{"compound": "reaction Ir(Me-amd)(CO)2* → Ir(Me-amd)(CO)* + CO* on Ir(111) precovered with 6.2 CH3 per nm²", "system": "1.61 nm² cell, Me-amd: N,N'-dimethylacetamidinate", "method": "RPBE//rev-vdW-DF2", "energy of the transition state relative to the gas-phase reactant [eV]": 1.42, "energy of the transition state less that on the clean surface, both relative to the gas [eV]": 2.06}
{"compound": "dissociation step Mo(PF3)6(ad) → Mo(PF3)5(ad) + PF3(ad) on Mo(110) precovered with 1.7 × 10¹⁴ PF3/cm²", "system": "in-plane cell area 1.75 nm²", "method": "RPBE//rev-vdW-DF2", "remark": "a lower path, on which other bonds change too, may exist; only an estimate, as no saddle converged", "energy of the transition state relative to the gas-phase reactant [eV]": 2.79}